When an O atom (bonded to 2 In and 1 Zn; to 2 In and 2 Zn without the defect; 2.53 Å from the defect) at interstitial H (charge -1; as H on metal; nearest metals Ga at 1.6 Å, Zn at 1.7 Å, In at 2.9 Å, Zn at 3.0 Å and Zn at 3.5 Å) in amorphous InGaZnO4 is calculated with r²SCAN (remark: such values missed their lab check; a learned potential made the glass; usually not the lowest form at this charge; includes a lasting rearrangement of the glass), the quadrupole coupling C_Q of ¹⁷O is 3.98 MHz and the field-gradient asymmetry η is 0.28.